Computed values

With ωB97M-V//ωB97X-D3(BJ), we obtain for gaseous YCl2(NEtMe) (name: dichloro(ethylmethylamido)yttrium) (remark: not checked against measurements) a vertical ionisation energy (VIE) of 8.44 eV, an adiabatic ionization energy (rearranged cation) of 7.70 eV, an electron affinity (vertical) of 0.77 eV, an EA (adiabatic) of 0.93 eV and a VDE of the anion of 1.11 eV.
With ωB97M-V//ωB97X-D3(BJ), we obtain for gaseous CoCl2 (name: cobalt dichloride) (remark: not checked against measurements) a vertical ionisation energy (VIE) of 10.92 eV, a first adiabatic ionization energy of 10.82 eV, an electron affinity (vertical) of 2.46 eV, an EA (adiabatic) of 2.53 eV and a VDE of the anion of 2.77 eV.
Calculations on gaseous TiH3 (name: titanium trihydride) with CCSD(T)//ωB97X-D3(BJ) (remark: not checked against measurements) yield a vertical ionisation energy (VIE) of 8.70 eV, an adiabatic ionization energy (rearranged cation) of 7.24 eV, an electron affinity (vertical) of 0.82 eV, an EA (adiabatic) of 1.11 eV and a VDE of the anion of 1.38 eV.
With PBE0-D3(BJ)//ωB97X-D3(BJ), we obtain for gaseous BF2Cl (name: chlorodifluoroborane) a vertical ionisation energy (VIE) of 12.79 eV and a first adiabatic ionization energy of 12.40 eV.
With r2SCAN-D4//ωB97X-D3(BJ), we obtain for gaseous Zn(SMe) (name: (methanethiolato)zinc) (remark: not checked against measurements) a vertical ionisation energy (VIE) of 7.99 eV, a first adiabatic ionization energy of 7.91 eV, an electron affinity (vertical) of 1.37 eV, an EA (adiabatic) of 1.55 eV and a VDE of the anion of 1.83 eV.
With B2GP-PLYP-D3(BJ)//ωB97X-D3(BJ), we obtain for gaseous BHCl (name: chlorohydridoboron) (remark: not checked against measurements) a vertical ionisation energy (VIE) of 8.70 eV, an electron affinity (vertical) of 0.06 eV, an EA (adiabatic) of 0.53 eV and a VDE of the anion of 1.12 eV.
Calculations on gaseous CoI2 (name: cobalt diiodide) with ωB97M-V//ωB97X-D3(BJ) (remark: not checked against measurements) yield a vertical ionisation energy (VIE) of 9.70 eV and an EA (adiabatic) of 2.92 eV.
With r2SCAN-D4//ωB97X-D3(BJ), we obtain for gaseous Ga(SiMe3)Cl2 (name: dichloro(trimethylsilyl)gallium) (remark: not checked against measurements) a vertical ionisation energy (VIE) of 9.25 eV, a first adiabatic ionization energy of 8.58 eV, an electron affinity (vertical) of 0.37 eV, an EA (adiabatic) of 1.27 eV and a VDE of the anion of 2.24 eV.